Calculated properties

## (101̄0) face of AlN whose topmost Al atoms each carry one NH₂ and whose topmost N atoms each carry one H, band of the symmetric N-H stretch of weakly hydrogen-bonded NH2 bonded to Al (6 modes per cell) at the reacting site before the step N-H* + HfCl4 → N-HfCl3* + HCl, 0.9 nm² cell
DFT (PBEsol) results
remark: not checked against measurements; rough, from few k-points
IR band intensity per simulation cell (sum over both field directions parallel to the surface): 1200 km/mol